DFT results

Q: What does r2SCAN+rVV10//rev-vdW-DF2 give for atomic O adsorbed on Ru(0001) precovered with 5.9 C2H5 per nm² (1.02 nm² cell) (remark: the same calculation in rev-vdW-DF2 missed its lab check on clean surfaces)?
A: The formation energy (reference species: H2O(g), H2(g)) is -0.53 eV and the ΔΔE_ads vs. clean surface (positive = weaker binding) is 0.19 eV.

Q: What does r2SCAN+rVV10//rev-vdW-DF2 give for MoI/Mo(321) (remark: the same calculation in rev-vdW-DF2 missed its lab check; some starts fell apart, so it may be short-lived)?
A: The formation energy, ΔE_form, using solid Mo, HI gas and H2 gas as references is -2.44 eV.